Computed values

Experimentally, CrH (P63/mmc) has a formation enthalpy of -6 kJ/mol (298 to 423 K). At the LDA level, hexagonal CrH shows an E_form of -0.19 eV atom⁻¹.
Experiment gives CsMnBr3 (P63/mmc) a C33 of 39.3 GPa (single crystal, 298 K, ultrasonic phase comparison) and a C44 of 2.9 GPa (single crystal, 298 K, ultrasonic phase comparison). At the BLYP level, CsMnBr3 (P63/mmc) (remark: from a calculation that gave no moduli) shows a C11 of 14.8 GPa, a C12 of 5.8 GPa, a C13 of 3.3 GPa, a C33 of 28.8 GPa, a C44 of 0.2 GPa and a C66 of 4.5 GPa.
Experiment gives C1 Cs1 N1 S1 (Pnma) a formation enthalpy of -50 kcal/mol (298 K, thiocyanate). According to r²SCANh, orthorhombic C1 Cs1 N1 S1 (Pnma, orthorhombic) has an E_form of -0.56 eV atom⁻¹.
As measured, La5Si3 (I4/mcm) has a = 7.95 Å. According to vdW-DF2, La5Si3 (I4/mcm) has a cell parameter a of 8.204 Å and a c lattice constant of 14.466 Å.